Ti2TaVN2 [P4mm] by DFT-LDA => computed E_gap 0.00 eV
Mo3Se4Te2 [P3m1], at 4 GPa by GW (G₀W₀@r²SCAN) => computed E_gap 0.97 eV